## Si, Mg_Si, charge 0, spin 1, about C3v symmetry, nucleus: Si with 4 Si at 2.35 to 2.36 Å, 3.69 Å from the atom with the most spin, mean of 6 alike
HSE06 results
remark: the isotropic part lacks core polarization
principal ²⁹Si hyperfine value (smallest in size): -4.90 MHz
principal ²⁹Si hyperfine value (middle in size): -5.12 MHz
principal ²⁹Si hyperfine value (largest in size): -12.2 MHz